Calculated properties

Task: estimate the rev-vdW-DF2 result for Pb substituting for Mo (next to 3 Mo, 1 Ti and 12 V) in TiV8Mo3 in P3m1 (1 in 9) (remark: doubtful: it includes the strain energy of another functional's geometry).
Answer: substitution energy E_sub 1.30 eV